With HSE06//r2SCAN+rVV10, we obtain for the reaction O(surface) + 2 HCl(g) → 2 Cl(surface) + H2O(g) on clean TiO₂-terminated tetragonal SrTiO₃(001) surface after substitution of 7.4 O nm⁻² by 2 Cl each (lateral cell area of 1.21 nm²) (remark: not checked against measurements; a rebuilt layer, which a real surface needn't reach) a ΔE_r averaged over coverage from 0 to this value of -1.15 eV and a mean energy of reaction for raising the coverage from 5.0 per nm² to this value of -0.62 eV.
Calculations on thermal ALD of Ni on Ni(111) from Ni(iPr-dad)2, then O2, then CH3OH (doses: 10 Pa for 2 s then 100 Pa for 10 s then 100 Pa for 10 s, with 5 s purges, iPr-dad: 1,4-diisopropyl-1,4-diazabutadiene) with a mean-field microkinetic model on optB88-vdW//rev-vdW-DF2 (worse than guessing on published processes) (remark: this model missed its lab check; the model has no sink for the precursor's carbon, so any that stays limits growth; saturation is unsure, as dense layers rebuild the surface; no growth of Ni, with solid NiO favoured; that may be false, as this functional puts deposition too far uphill) yield a net Ni growth per cycle at 100 °C of 0.00 atoms/nm².
With DFT-r2SCAN, we obtain for one O atom captured by the Ti monovacancy in C₂SiTi₃ in P6₃/mmc (minimum-energy V_Ti site, O neighbors: 3 Ti, one Si relocated to give Si_Ti + V_Si) (remark: rough, from a coarse k-mesh) a relaxation volume of -0.2 Å³.
Calculations on Ir impurity in NiSi (nickel silicide) in Pnma (element-rich limits at μ_i = μ_i(pure element) or where a vacancy formation energy reaches zero, other compounds neglected) with RPBE on r2SCAN geometries (remark: the same calculation in r2SCAN missed its lab check; this route is in doubt) yield an activation energy for Si-vacancy-mediated diffusion at equilibrium under Ni-rich conditions, referenced to the most stable site of 2.58 eV and an equilibrium activation energy Q for diffusion via Si vacancies in the Si-rich limit, measured from its lowest-energy site of 5.36 eV.
With r2SCAN+rVV10, we obtain for the reaction Zr-O + NH3 → Zr-NH2 + H-O of one molecule with one Zr-O bond in Zr₂Al₂O₇ (amorphous) (one representative bond of length 2.02 Å between the attacked Zr (bound to 7 O) and the departing O (bound to 1 Al and 2 Zr, at 106° and 121° to the bond)) (remark: a learned potential made the glass; other bonds change too; includes a lasting rearrangement of the glass) a ΔZPE of the pre-reaction complex (vs. free molecule + bare glass) of 0.12 eV.
With r2SCAN+rVV10 on r2SCAN geometries, we obtain for cleavage on the (001) plane of Bi2O2Se in I4/mmm (anti-ThCr2Si2-type structure, cut between atomic planes 1.81 Å apart, with Se outermost on one side and Bi on the other) (remark: not checked against measurements; may depend on the slab's thickness) a sum of the unrelaxed surface energies of the two cleavage faces (γ_1 + γ_2) of 3.46 J/m².
With DD-PBE0 on HSE06 geometries, we obtain for a complex of a substitutional gold dopant and the manganese interstitial in Si (charge -1, spin 5/2, about C3v symmetry, nucleus: Si with 4 Si at 2.36 to 2.44 Å and 1 Mn at 2.73 Å, 2.73 Å from the atom with the most spin, mean of 3 alike) (remark: sensitive to the k-mesh) a spin density integrated over the atom's Voronoi cell of 0.037 electrons.
Calculations on a complex of a titanium-on-hafnium substitution and the nitrogen interstitial in baddeleyite-type HfO₂ (total magnetization (μB): 0 for q = -1, 1 for q = -2, metastable minimum for q = -1) with DFT-r2SCAN (remark: one charge is never the lowest (negative U); the host also self-traps holes; such barriers missed their lab check, and real ones can be far lower) yield a Marcus activation energy for hole capture by the defect in charge state -2 of 2.20 eV.
With HISS, we obtain for a Si dangling bond (backed by two O and one Si) with added CH3 near the interface of SiO2 on Si0.75Ge0.25(110) strained to Si (1.4 Å deep in a-SiO₂, measured from interface 1) (remark: one site in one model; the site was built around H, so may be tight; a lower structure may be missing; not checked against measurements) a passivation reaction energy (negative if exothermic) exchanging atoms with graphite and H2 molecules (Fermi level at mid-gap of Si0.75Ge0.25) of -2.27 eV and a passivation reaction energy (negative if exothermic) from CH₄, releasing 1/2 H₂, Fermi level at mid-gap of Si₀.₇₅Ge₀.₂₅ of -0.82 eV.
With r2SCAN+rVV10, we obtain for amorphous SiO₂ with free OH (rearranged, 0.7 HF adsorbed per nm²) (lateral cell area of 1.45 nm²) (remark: a rebuilt layer, which a real surface needn't reach; from a provisional projection; one patch of a glass that a learned potential made) a pre-modification mean ICOHP of the back bonds to O that survive, at surface Si that becomes bonded to 1 added F of -9.02 eV and an ICOHP_avg,after of retained Si–O back bonds for surface Si coordinated by 1 added F of -8.97 eV.
Calculations on the O atom (of those within 4 Å) whose 1s level changes most at an O vacancy (charge +2) in amorphous oxide with a metal composition of In:Ga:Zn = 1:3:6 with r2SCAN ΔSCF (remark: not checked against measurements; a learned potential made the glass; without the cell's charged background, about 0.2 eV higher per unit of positive charge; some sites aren't minima in HSE06; most sites include a lasting rearrangement of the glass) yield a site-averaged oxygen 1s core-electron binding energy shift (ΔCEBE) for the 6 sites bonded to 1 gallium and 3 zinc atoms, relative to the oxygen mean in the defect-free film of 0.83 eV, an avg. ΔBE(O 1s) (4 sites bonded to 1 In + 1 Ga + 1 Zn, vs. mean O BE of the defect-free film) of -0.08 eV, an avg. ΔBE(O 1s) (7 sites bonded to 1 In + 1 Ga + 2 Zn, vs. mean O BE of the defect-free film) of 0.59 eV, a site-averaged oxygen 1s core-electron binding energy shift (ΔCEBE) for the 3 sites bonded to 1 indium and 3 zinc atoms, relative to the oxygen mean in the defect-free film of 0.10 eV and an average O 1s chemical shift for oxygen bonded to 4 Zn (3 sites, relative to the mean oxygen binding energy in the defect-free film) of 0.42 eV.
Calculations on N on O's site next to Sc on Zr's site in monoclinic ZrO2 in P21/c (in its lowest form at each charge) with DFT-HSE06 (remark: the spin is unsure; not checked against measurements) yield a ΔE_f (q = +2, E_F = E_VBM) at a hydrostatic volume change ΔV/V_0 = -1.5% of 20 meV, a ΔE_f (q = +2, E_F = E_VBM) at a hydrostatic volume change ΔV/V_0 = +1.5% of -44 meV, a change in defect formation energy at -2% biaxial strain in the (001) plane for charge state +2, with the Fermi level at the VBM of -111 meV, a change in defect formation energy at +2% biaxial strain in the (001) plane for charge state +2, with the Fermi level at the VBM of -81 meV, a ΔE_f (q = +2, E_F = E_VBM) at -1% strain under uniaxial stress along [100] of 14 meV and a ΔE_f (q = +2, E_F = E_VBM) at +1% strain under uniaxial stress along [100] of -19 meV.